{"compound": "MoIrZn", "space_group": "P4mm", "method": "r²SCAN", "ρλ along the worst axis [×10⁻¹⁶ Ω m²]": 31.1}
{"compound": "monoclinic Pd5Te", "space_group": "C2/m", "method": "r²SCAN", "ρλ along the worst axis [×10⁻¹⁶ Ω m²]": 23.0}
{"compound": "NaCaPt2P2", "space_group": "Pmc21", "method": "r²SCAN", "ρλ along the worst axis [×10⁻¹⁶ Ω m²]": 35.9}
{"compound": "orthorhombic In5Mg3Ca2", "space_group": "Ibam", "method": "r²SCAN", "ρλ along the worst axis [×10⁻¹⁶ Ω m²]": 84.0}